DFT results

When a Br atom (bonded to Hf of the surface; accepting an H bond from O) of reacted SiBr4 (split into Br3Si (on Hf and O) and Br (on Hf)) on (-111)-oriented monoclinic HfO<sub>2</sub> after surface hydroxylation (2.3 × 10¹⁴ terminal and 2.3 × 10¹⁴ bridging OH groups/cm²) (θ = 0.76 nm⁻²) is calculated with r²SCAN ΔSCF on r²SCAN+rVV10 geometries (remark: its lab check passed, but had no case like this; other products may be lower), the core-level Br 3d5/2 binding energy (from the vacuum level of the adsorbate-free surface, calibrated to one measured line) is 72.99 eV.

We ran PBEsol ΔSCF on r²SCAN+rVV10 geometries on a Br atom (bonded to Hf, and to 3 Co of the surface; one of 2 alike) of intact adsorbed HfBr4 on bare Co(0001) (coverage 1.19 per nm²) (remark: its lab check passed, but had no case like this) and found that its core-level Br 3d5/2 binding energy (from the Fermi level, calibrated to one measured line) is 69.41 eV.

When a Br atom (in Br2Sn; bonded to Sn; one of 2 alike) of the adsorbed product of the step O-H* + O-SnBr3* → (O)2SnBr2* + HBr (earlier: SnBr4 binds at O-H and loses Br as HBr) on amorphous SiO<sub>2</sub> with 4.1 OH groups/nm² (θ = 0.69 nm⁻²) is calculated with HSE06 ΔSCF on r²SCAN+rVV10 geometries (remark: its lab check passed, but had no case like this; one small patch, and a learned potential made the glass; the surface is metastable, as it has a lower form; the product may have lower forms), the core-level Br 3d5/2 binding energy (from the vacuum level of the adsorbate-free surface, calibrated to one measured line) is 76.30 eV.

We ran RPBE ΔSCF on r²SCAN+rVV10 geometries on a Br atom (bonded to 3 W of the surface; one of 2 alike) of reacted Br2 (split into 2 × Br (on W)) on clean W(110) (θ = 0.88 nm⁻²) (remark: its lab check passed, but had no case like this; other products may be lower) and found that its core-level Br 3d5/2 binding energy (from the Fermi level, calibrated to one measured line) is 69.91 eV.

We ran r²SCAN ΔSCF on r²SCAN+rVV10 geometries on a Br atom (in Br3Zr; bonded to Zr, and to Zr of the surface) of the adsorbed product of the step O-H* + ZrBr4 → O-ZrBr3* + HBr on hydroxylated monoclinic ZrO<sub>2</sub>(-111) surface (4.5 bridging OH/nm²) (θ = 0.75 nm⁻²) (remark: its lab check passed, but had no case like this; the product may have lower forms) and found that its core-level Br 3d5/2 binding energy (from the vacuum level of the adsorbate-free surface, calibrated to one measured line) is 73.10 eV.

When a Br atom (in Br2HOTi; bonded to Ti; one of 2 alike) of the adsorbed product of the step O-TiBr3* + H2O → O-TiBr2(OH)* + HBr (earlier: TiBr4 binds at O-H and loses Br as HBr) on hydroxylated anatase TiO2(001), with 4.7 terminal OH per nm² (coverage 0.78 per nm²) is calculated with PBEsol ΔSCF on r²SCAN+rVV10 geometries (remark: its lab check passed, but had no case like this; the real surface's full reconstruction is left out; the product may have lower forms), the core-level Br 3d5/2 binding energy (from the vacuum level of the adsorbate-free surface, calibrated to one measured line) is 74.27 eV.

When a Br atom (no bond to the surface; accepting 3 H bonds from O) of reacted HBr (split into Br (with no bond to the surface) and H (on O)) on hydroxylated MgO(111) surface with 13.1 bridging OH groups per nm² (θ = 1.09 nm⁻²) is calculated with r²SCAN ΔSCF on r²SCAN+rVV10 geometries (remark: its lab check passed, but had no case like this; other products may be lower), the core-level Br 3d5/2 binding energy (from the vacuum level of the adsorbate-free surface, calibrated to one measured line) is 70.77 eV.